Computed values

r2SCAN+rVV10 gives the reaction H(surface) + 1/2 Br2(g) → Br(surface) + 1/2 H2(g) on H-passivated 4H-SiC(0001), one H per surface Si, after H→Br exchange of 6.1 atoms per nm² (0.98 nm² cell) (remark: this method missed its lab check on metals; on the hexagonally stacked one of this polytype's two terraces) an integral reaction energy at this coverage, averaged from zero coverage of -1.27 eV. ωB97X-D3(BJ) predicts that the transition state of the gas-phase ligand exchange Ti(CH3)Cl3 + SiH2Cl2 → TiH(CH3)Cl2 + SiHCl3 (singlet path) has a length of the developing silicon–chlorine bond of 2.10 Å and a forming-bond Si-Cl Mayer BO of 0.97. LAK on r2SCAN geometries gives an In atom (bonded to 6 O; to 5 O without the defect; 3.55 Å from the defect) at an O vacancy (charge 0; the missing O was bonded to 5 Zn; nearest metals Zn at 1.7 Å, Zn at 1.8 Å, Zn at 2.0 Å, Zn at 2.1 Å and Zn at 2.5 Å) in amorphous In-Zn oxide (In:Zn = 1:2) (remark: such values missed their lab check, which had only other elements; a learned potential made the glass; it may ionize in a larger cell) a ¹¹⁵In quadrupole coupling C_Q (eQV_zz/h) of 110 MHz. HISS predicts that a P-for-O substitution in cassiterite (SnO2) (net spin 0 μB at charge +7 and 1 μB at charge +6, in a metastable form at charge +6) (remark: it has rearranged away from the named sites; one charge is never the lowest (negative U); an unsure charge correction; from an extrapolated curve; such values missed their lab check) has a reorganisation energy λ for q = +6, starting at the q = +7 equilibrium geometry of 0.87 eV and a Huang-Rhys parameter for charge state +6, from the relaxed geometry of charge state +7 of 31. a mean-field microkinetic model on RPBE//rev-vdW-DF2 (worse than guessing on published processes) predicts that thermal ALD of CuAl on Al/Cu-terminated η2-CuAl(001) (axes b < c < a) from [CuI]3, then Al(N(CH3)2)3, then H2 (doses: 10 Pa for 2 s then 100 Pa for 10 s then 100 Pa for 10 s, with 5 s purges) (remark: this model missed its lab check; growth may be false or begin too cold, as the functionals may put it too far downhill; growth from the precursor alone may be false; unlimited, CVD-like growth from an endless supply of gas, off the film's composition; the amount may depend on the film's assumed reach; the co-reactant alone keeps depositing its own metal) has a net Al gain per ALD cycle at a substrate temperature of 200 °C of 12000 atoms/nm², a net Cu gain per ALD cycle at a substrate temperature of 200 °C of 67 atoms/nm², a net Al gain per ALD cycle at a substrate temperature of 300 °C of 180000 atoms/nm², a net Cu gain per ALD cycle at a substrate temperature of 300 °C of 69 atoms/nm², a net Al gain per ALD cycle at a substrate temperature of 400 °C of 39000 atoms/nm² and a net Cu gain per ALD cycle at a substrate temperature of 400 °C of 84 atoms/nm². PBEsol on HSE06 geometries predicts that a complex of interstitial H and a Ga-for-Hf substitution in ordered Hf0.5Zr0.5O2 [Pc, monoclinic] (polar orthorhombic phase, Hf and Zr in alternate (001) planes, charge -1, spin 1/2, about C1 symmetry, nucleus: Ga with 3 O at 1.87 to 1.99 Å and 1 H at 1.90 Å, part of the defect and with the most spin) (remark: this charge is never the stable one) has a ⁶⁹Ga quadrupolar coupling constant C_Q of 30.0 MHz and a spin density integrated over the atom's Voronoi cell of 0.285 electrons. r²SCAN predicts that NbN [Fm-3m, cubic] (in tension along [221], other stresses relaxed) (remark: in r2SCAN the structure is unstable, or nearly so, even before it's strained) has a min. Nb-N distance at max. stress (neighbors defined at zero strain) of 2.2 Å and a max. Nb-N interatomic distance at max. stress (zero-strain neighbor list) of 2.23 Å. rev-vdW-DF2 predicts that N(CH3)3 on the Al-terminated (110) surface of D0₂₃ ZrAl3 has a smallest bond length between N of the adsorbate and Al of the surface of 2.16 Å and a d_C–N of the adsorbed species of 1.48 Å. LAK on r2SCAN geometries gives a Zn atom (bonded to 4 O at 1.93 to 2.10 Å) in amorphous oxide of In and Zn in the atomic ratio 1:5 (defect-free, quenched sample 6) (remark: such values missed their lab check; a learned potential made the glass) a ⁶⁷Zn quadrupolar coupling constant C_Q of -23.8 MHz. optB88-vdW//rev-vdW-DF2 gives the reaction (CH3)2NNH2* → N(CH3)2* + NH2* on Ir(111) precovered with 1.9 (MeCp) per nm² (1.61 nm² cell) (remark: the same calculation in rev-vdW-DF2 missed its lab check on clean surfaces' barriers; the clean surface's cell may differ in width) a ΔE_TS relative to the clean surface (gas-phase reference for both) of 0.52 eV. HSE06-D3(BJ)//r2SCAN+rVV10 with a ωB97M-V cluster correction predicts that the etch step (*Ge)GeBr3 + HCl(g) → *GeH + GeBr3Cl(g) (HCl breaking the last Ge-Ge back bond; once the site has reacted with 2 Br2) on Ge(100)-(2×1), with one Br on each dimer atom (1.28 nm² cell) (remark: not checked against measurements; includes the strain of a crowded layer) has a ΔE_ads prior to reaction (< 0 when bound) of -0.18 eV. r2SCAN ΔSCF on r2SCAN+rVV10 geometries predicts that a surface O atom (bonded to 2 H and La; donating an H bond to O; 0.1 Å above the adsorbate-free surface's top heavy atom) beside intact adsorbed acetylacetone (enol) on hydroxyl-covered hexagonal La2O3(0001) bearing 10.0 OH groups per square nanometer (coverage 0.83 per nm²) (remark: its lab check passed, but had no case like this; one of several forms of this termination; the surface is metastable, as it has a lower form; at best metastable, as a reacted form is lower; a bond of the surface opens; a little less sure, as it converged slowly) has a BE(O 1s) relative to E_vac of the surface prior to adsorption (single-line experimental calibration) of 536.96 eV. r2SCAN+rVV10//rev-vdW-DF2 predicts that Ru(CO)4 adsorbed on CsCl-type RuSi(110), Ru/Si termination, Cl precoverage 5.1 nm⁻² (0.97 nm² cell) (remark: the same calculation in rev-vdW-DF2 missed its lab check on clean surfaces; the layer rearranges into a higher form than its reference, and a lower one may exist; it may split as it lands) has a shift in adsorption energy vs. the clean surface (positive if weaker) of 0.31 eV. r2SCAN on r2SCAN+rVV10 geometries gives a C atom (bonded to 3 H and C; one of 4 alike) of intact adsorbed Zr(NEtMe)4 on pristine Ru(0001) (coverage 0.63 per nm²) a Bader effective charge of carbon in the ground state of -0.04 e, a q_Bader(C) with the core hole (hole charge included) of -1.13 e, an adsorbate Bader electron gain in the core-hole state (overstates charge transfer) of 0.53 and a CLS_max − CLS_min for C 1s over like atoms (initial state) of 0.21 eV. HSE gives interstitial As in ordered Mg0.125Zn0.875Se [F-43m, cubic] (an ordered alloy) (remark: a lower state may be missing; the guest may have taken a host atom's site; a further charge may be stable; this method missed its lab check) a most positive thermodynamically stable charge state of 3 e. HSE gives a complex of a Ca-for-Ga substitution and an Al-for-Ga substitution in β-Ga2O3 (charge +1, spin 1, on the Ga site with 6 O at a mean 2.00 Å and the Ga site with 6 O at a mean 2.00 Å, about C1 symmetry, nucleus: O with 1 Ga at 1.92 Å, 1 Al at 1.96 Å and 1 Ca at 2.31 Å, 3.71 Å from the atom with the most spin) an oxygen-17 hyperfine interaction tensor eigenvalue closest to zero of 36.0 MHz, a ¹⁷O HFC principal value A_ii (second largest in magnitude) of 37.1 MHz, a largest-magnitude principal value of the ¹⁷O hyperfine tensor of -150 MHz and a core correction A_1c to the ¹⁷O Fermi-contact hyperfine coupling of 52.5 MHz. HSE predicts that a complex of a W-for-Hf substitution and a Ba-for-Hf substitution in baddeleyite-type HfO2 (charge -1, spin 1/2, about C1 symmetry, nucleus: Hf with 7 O at 2.06 to 2.19 Å, 3.24 Å from the atom with the most spin) (remark: hardly checked against measurements for such a metal; the isotropic part lacks core polarization) has a smallest-magnitude principal value of the ¹⁷⁷Hf hyperfine tensor of 33.9 MHz, a principal component of A(¹⁷⁷Hf) with the second-largest magnitude of 34.8 MHz and a hafnium-177 hyperfine interaction tensor eigenvalue farthest from zero of 38.3 MHz. HISS predicts that an O vacancy with 2 N in place of 2 O beside it near the interface of orthorhombic Hf0.5Zr0.5O2(100) on amorphous SiO2 (0.7 Å into the orthorhombic Hf0.5Zr0.5O2 from interface 1) (remark: one site in one model; involves a charge at which two N have bonded as N2 or its anion; the defect moves or rebonds away from this site; includes a wider rearrangement of the stack; its depth differs with its charge; the same calculation in HSE06 missed its lab check) has an E_t − E_V (+6/+4, o-Hf0.5Zr0.5O2) of 1.99 eV. transition-state theory on HSE06-D3(BJ)//r2SCAN+rVV10 gives the reaction O-SiHCl2* + H2O → O-SiHCl(OH)* + HCl (co-reactant's ligand exchange; following O-H* + SiHCl3 → O-SiHCl2* + HCl; the grafted Si is bonded to one O of the surface) on α-cristobalite SiO2(101) with 4.9 single Si-OH groups per nm² (1.63 nm² cell) (remark: r2SCAN+rVV10 missed its lab check on barriers) a log k (base 10, s⁻¹) referenced to the adsorbed state, T = 300 °C of 7.7 and a log k (base 10, s⁻¹) referenced to the adsorbed state, T = 400 °C of 8.4. r²SCAN gives a Ga atom (bonded to 4 O; to 5 O without the defect; 2.58 Å from the defect) at interstitial H (charge -1; as H on metal; nearest metals Ga at 1.5 Å, Ga at 2.6 Å, Ga at 2.7 Å, In at 2.8 Å and Ga at 3.1 Å) in amorphous oxide of In and Ga in the atomic ratio 1:5 (remark: not checked against measurements; a learned potential made the glass; usually not the lowest form at this charge; includes a lasting rearrangement of the glass; without the cell's charged background, about 0.2 eV higher per unit of positive charge; with the core hole its sign may differ) a Ga 1s binding energy shift in the initial-state approximation, relative to the Ga mean in the pristine film of -0.22 eV and a Ga 1s BE shift (initial state only, same atom, defective minus pristine) of 0.20 eV. DD-r2SCAN + one-dimensional multiphonon theory with HSE06 coupling gives a complex of interstitial H and a Sc-for-Al substitution in AlN (net spin 1 μB at charge 0 and 0 μB at charge -1) (remark: one charge is never the lowest (negative U); other routes probably dominate; such values missed their lab check badly, and real capture can be far faster) a hole capture cross section by direct multiphonon emission at 300 K for the defect in charge state -1 of 1.5e-19 cm². r2SCAN ΔSCF on r2SCAN+rVV10 geometries predicts that a surface W atom (bonded to H and 10 W, and to Si of the adsorbate; level with the adsorbate-free surface's top heavy atom; one of 3 alike) beside intact adsorbed SiH4 on pristine W(110) (coverage 0.88 per nm²) (remark: its lab check passed, but had no case like this; partly dissociated, with a bond stretched by over 18%; at best metastable, as a reacted form is lower) has a W 4f7/2 BE (vs. E_F, one-point calibration to experiment) of 31.09 eV, a W 4f7/2 core-level shift with respect to the substrate line of -0.31 eV, a W 4f7/2 initial-state shift vs. the substrate line of -0.21 eV and a final-state (screening) contribution to the W 4f7/2 binding energy shift from the substrate line of -0.10 eV. r²SCAN gives a Zn atom (bonded to 4 O; 3.21 Å from the defect) at an O vacancy holding one H (charge +1; as H on metal; the missing O was bonded to 1 In and 3 Zn; nearest metals Zn at 1.7 Å, Zn at 2.2 Å, In at 2.2 Å, Zn at 2.5 Å and Zn at 3.2 Å) in amorphous oxide of In and Zn in the atomic ratio 1:3 (remark: such values missed their lab check; a learned potential made the glass) a ⁶⁷Zn quadrupolar coupling constant C_Q of 25.4 MHz and a quadrupolar asymmetry parameter η_Q of 0.29. LAK on r2SCAN geometries gives an O atom (bonded to 4 In at 2.17 to 2.46 Å) in amorphous In2O3 (defect-free, quenched sample 7) (remark: such values missed their lab check; a learned potential made the glass) a ¹⁷O quadrupole coupling C_Q (eQV_zz/h) of 3.12 MHz. HSE predicts that a Ge vacancy near the interface of SiO2 on relaxed Si0.25Ge0.75(001) (2.1 Å into the Si0.25Ge0.75 from interface 2, at a site bonded to 2 Ge + 2 Si) (remark: one site in one model; this method missed its lab check) has a Fermi-contact term A_iso for Ge-73, atom of highest spin density, q = +1 of -103.8 MHz. RPBE//rev-vdW-DF2 gives CH3C(CH2)NH adsorbed on Hf/N-terminated HfN(100) (remark: the same calculation in rev-vdW-DF2 missed its lab check) a formation energy relative to CH4(g), NH3(g) and H2(g) of 2.48 eV. optB88-vdW//rev-vdW-DF2 gives *AlHI → *AlH + *I on Ni2Al3(10-11) (Al-terminated) (remark: this method puts whole depositions too far uphill) a reaction energy relative to isolated adsorbed species, without coadsorbate interactions of -0.49 eV. HSE gives a Si atom (bonded to 3 O at 1.61 to 1.63 Å and 1 Si at 2.33 Å; 1.2 Å from the defect's centre; 2.3 Å into the amorphous SiO2 from the interface) at an O vacancy (charge 0; 2.5 Å into the amorphous SiO2 from the interface) in a stack of SiO2 on Si(111) (remark: one small model of the interface) an IAO partial charge on Si in the ground state of 1.39 e. HSE06 on r2SCAN geometries gives an O atom (of a hydroxyl; neighbours Ga at 1.95 Å (which has 4 O), In at 2.33 Å (6 O), In at 2.34 Å (6 O); H at 0.978 Å; 0.98 Å from the defect) at an O vacancy holding two H (charge +2; as one H on metal and a hydroxyl; the missing O was bonded to 4 In; nearest metals In at 2.1 Å, In at 2.2 Å, In at 2.5 Å, In at 2.6 Å and Ga at 3.6 Å) in amorphous oxide of In and Ga in the atomic ratio 2:1 (remark: such values missed their lab check; a learned potential made the glass) a ¹⁷O quadrupole coupling C_Q (eQV_zz/h) of -5.22 MHz and a quadrupolar asymmetry parameter η_Q of 0.62. r2SCAN on r2SCAN+rVV10 geometries gives a Cl atom (bonded to Al; Cl-Al 2.12 Å; one of 2 alike) of intact adsorbed AlCl3 on fluorine-passivated Si(100)-2×1 surface with a single F on every dimer atom (coverage 0.85 per nm²) (remark: at best metastable, as a reacted form is lower) a Bader effective charge of chlorine in the ground state of -0.78 e, a q_Bader(Cl) with the core hole (hole charge included) of 0.00 e and an adsorbate Bader electron gain in the core-hole state (overstates charge transfer) of 0.13. binary-encounter-Bethe (BEB) theory on G0W0 levels//ωB97X-D3(BJ) predicts that gaseous InCl(NEt2) (name: chloro(diethylamido)indium) (remark: not checked against measurements) has a peak position of the electron-impact ionization cross section of 71 eV. ωB97X-D3(BJ) predicts that gaseous W(vtms)(CO)4⁺ (doublet, rearranged, cation of: tetracarbonyl(vinyltrimethylsilane)tungsten) has a closest W-C distance of 2.032 Å.